Zr3Au/CdZnTe2(001); r2SCAN with HSE06 band edges (remark: this method failed its lab check); Ec − EF at the interface 0.43 eV; EF − Ev at the interface 1.05 eV
SiO2(100) [P4_12_12] contacted by Ta(110); r2SCAN+rVV10 with HSE06 band edges (remark: this method failed a lab check: a barrier's change between two metals on one substrate); Ec − EF at the interface 2.75 eV; EF − Ev at the interface 4.81 eV
Gd2Sn2O7(110)/cubic CdS(110) stack; r2SCAN+rVV10 with HSE06 band edges (remark: 4f levels left out); valence band offset ΔEv (positive if lower in the substrate) -0.81 eV; conduction band offset ΔEc (positive if lower in the substrate) 1.64 eV
Zn(10-10)–ML SnO interface; r2SCAN+rVV10; vacuum-level shift ΔE_vac upon sheet adsorption -0.394 eV
PtSe2(0001)/BaWO4(101); r2SCAN+rVV10; shortest interatomic distance across the interface 3.09 Å; dipole-induced potential shift at the interface 0.47 eV
largely disordered Ba3Ru on a HfO2 substrate, interfacial oxygen 2 nm⁻²; DFT-r2SCAN (remark: a learned potential made the glass); vacuum WF of the gate electrode with the dielectric removed 2.527 eV; unrelaxed work of separation 2.767 J/m^2
monolayer TiS3 on Sc(10-10); r2SCAN+rVV10 with HSE06 band edges (remark: the sheet didn't stay whole; this method failed a lab check: a barrier's change between two contacts, against spectra); Ec − EF at the interface 0.061 eV; EF − Ev at the interface 1.054 eV
crystalline W3HfC4 on amorphous HfO2 with 4.5 O/nm² between them; DFT-r2SCAN (remark: a learned potential made the glass; this method failed its lab check); effective workfunction Φ_eff 4.062 eV
Zr5Al3C(10-10)/FeS2(100); r2SCAN+rVV10; shortest interatomic distance across the interface 2.24 Å; dipole-induced potential shift at the interface 0.09 eV
LiOH(001) contacted by TiSi(210); r2SCAN+rVV10 with HSE06 band edges (remark: this method failed a lab check: a barrier's change between two metals on one substrate); Ec − EF at the interface 1.62 eV; EF − Ev at the interface 4.56 eV
TiFe/GaAs(110); r2SCAN with HSE06 band edges (remark: this method failed its lab check); Ec − EF at the interface 0.25 eV; EF − Ev at the interface 0.97 eV
TmAu(100)/Na2PtO2(001); r2SCAN+rVV10; shortest interatomic distance across the interface 2.08 Å; dipole-induced potential shift at the interface 2.01 eV
LiNbO3(11−20)–Re(0001) interface; r2SCAN+rVV10; interfacial distance 1.29 Å
β-(In0.125Ga0.875)2O3/β-Ga2O3 heterojunction (substrate: β-Ga2O3(010)); a dielectric-dependent hybrid+SOC; conduction band offset ΔEc (positive if lower in the first layer) 0.237 eV; calculated energy gap of the first layer 4.846 eV; calculated energy gap of the second layer 5.041 eV
P-3m1 Hf2N2S(0001) on P63mc PbI2(0001) [4H polytype]; r2SCAN+rVV10 with HSE06 band edges; valence band offset ΔEv (positive if lower in the substrate) 0.46 eV
C2/m CuAl(001) on P4/nmm SnO(001); r2SCAN+rVV10 with HSE06 band edges (remark: this method failed a lab check: a barrier's change between two metals on one substrate); Ec − EF at the interface -0.30 eV; EF − Ev at the interface 0.54 eV
interfacial S occupying an Ge-or-Si site in the NiSi0.5Ge0.5(10-1)/Si0.5Ge0.5(111) contact, 1.88×10¹⁴ per cm²; DFT-HSE06 (remark: another sort of site lies lower; an idealized interface; the same calculation in r2SCAN failed its lab check); electron Schottky barrier height 0.37 eV; barrier height for hole injection from the contact 0.55 eV
CaHf0.25Sn0.75O3/SrSn0.5Ti0.5O3 heterojunction (substrate: CaHf0.25Sn0.75O3(001)); a dielectric-dependent hybrid+SOC; valence band offset ΔEv (positive if lower in the second layer) -0.413 eV; calculated energy gap of the first layer 5.684 eV; calculated energy gap of the second layer 5.215 eV
MgPd(110)/cubic ZnS(110); r2SCAN+rVV10; shortest interatomic distance across the interface 2.48 Å; dipole-induced potential shift at the interface -0.31 eV
TiSi2(001) [Cmcm]/CuInSe2(110); r2SCAN+rVV10; shortest interatomic distance across the interface 2.31 Å; dipole-induced potential shift at the interface 0.10 eV
CdSe/Hg0.625Cd0.375S0.8125Te0.1875 on GaSb(001); HSE06+SOC; conduction band offset ΔEc (positive if lower in the first layer) -0.543 eV; valence band offset ΔEv (positive if lower in the second layer) -0.270 eV; calculated energy gap of the first layer 1.388 eV; calculated energy gap of the second layer 0.575 eV
B0.6Si0.4N1.13/3C-SiC heterojunction; DFT-r2SCAN (remark: a learned potential made the glass; this method failed its lab check); dielectric layer mass density 2.319 g/cm^3; optical dielectric constant of the insulator 3.559
largely disordered ScZn on a ZrO2 substrate, interfacial oxygen 2 nm⁻²; r2SCAN with HSE06 band edges (remark: a learned potential made the glass; doubtful); EF − Ev at the interface 4.398 eV
Ba0.5Pb0.5Hf0.75Sn0.25O3/SrHfO3 heterojunction (substrate: BaSnO3(001)); a dielectric-dependent hybrid+SOC; valence band offset ΔEv (positive if lower in the second layer) 0.571 eV; calculated energy gap of the first layer 4.511 eV; calculated energy gap of the second layer 6.383 eV
NiSi(001)/MoSi2(001); r2SCAN+rVV10; work of separation 3.05 J/m^2; shortest interatomic distance across the interface 2.28 Å; work function of the film minus that of the substrate -0.03 eV
LaScO3/Ba0.5Sr0.5TiO3 heterojunction (substrate: LaGa0.5Sc0.5O3(001)); a dielectric-dependent hybrid+SOC (remark: this method failed a lab check: barrier for electrons); conduction band offset ΔEc (positive if lower in the first layer) -2.641 eV
Ta3N5(110)/AgCoO2(0001) stack; r2SCAN+rVV10 with HSE06 band edges; valence band offset ΔEv (positive if lower in the substrate) -0.85 eV; conduction band offset ΔEc (positive if lower in the substrate) -1.41 eV
CaTiO3(001)–Rh(001) interface; r2SCAN+rVV10 (remark: this method failed a lab check: a work of adhesion's change between two substrates); work of separation 1.59 J/m^2; work of adhesion Wad (at most 2γ_metal) 1.59 J/m^2; Young's contact angle 119 degrees
NiAl(001)/GaAs(001) interface with Mg substituted for Ga, 0.78×10¹⁴ per cm²; DFT-r2SCAN (remark: the reference site may not be converged; an idealized interface; this method failed its lab check on Si and Ge); bulk-to-interface segregation energy ΔE_seg (GaAs bulk reference) -0.65 eV
HfGa2/Si(110); DFT-r2SCAN; interface energy per unit area 0.71 J/m^2
YRh/SiGe(110); DFT-r2SCAN; interface energy per unit area -0.15 J/m^2
Be4B/c-BN(110); r2SCAN with HSE06 band edges (remark: this method failed its lab check); Ec − EF at the interface 2.39 eV; EF − Ev at the interface 3.39 eV